DFT results

Crystal & Space group & Case & Method & Remark & Result \\
\hline
W5Mo & Cmmm & -2% uniaxial strain along [100] & PET-OMat-S (machine-learned potential) & - & E(ε) − E(0) 7.919 meV atom⁻¹; uniaxial stress (tension positive) -7.889 GPa \\
body-centered cubic Mo & - & -0.75% biaxial strain parallel to (001) & PET-OMat-S (machine-learned potential) & - & E(ε) − E(0) 2.712 meV atom⁻¹; mean in-plane normal stress in the tension-positive convention -3.707 GPa \\
Si$_{2}$CGe & Cm & -2% biaxial strain parallel to (010) & PBEsol & - & E(ε) − E(0) 8.212 meV atom⁻¹; mean in-plane normal stress in the tension-positive convention -4.095 GPa \\
Ga2AlP3 & I-4m2 & +2% biaxial strain in the (110) plane & PET-MAD-S 1.6 (machine-learned potential) & - & E(ε) − E(0) 6.404 meV atom⁻¹; mean in-plane normal stress in the tension-positive convention 2.418 GPa \\
Ti$_{4}$CN$_{3}$ & Pmmm & biaxially strained by +4.5% in the (001) plane, cell otherwise fixed & MACE-MPA-0 (machine-learned potential) & - & E(ε) − E(0) 73.71 meV atom⁻¹; mean in-plane normal stress in the tension-positive convention 24.22 GPa \\
GeSi$_{3}$ & R3m & -1.5% biaxial strain parallel to (0001) & PBE & - & E(ε) − E(0) 6.111 meV atom⁻¹; mean in-plane normal stress in the tension-positive convention -3.124 GPa \\
FeCoPtNi & Pmm2 & +1.6% uniaxial strain along [010], other dimensions held & PBEsol & doubtful & E(ε) − E(0) 2.381 meV atom⁻¹ \\
ZrCl & - & free-standing 2D crystal, +0.8% in-plane biaxial strain & r2SCAN & - & E(ε) − E(0) 1.003 meV atom⁻¹; mean in-plane 2D stress (positive = tensile) 1.081 N/m \\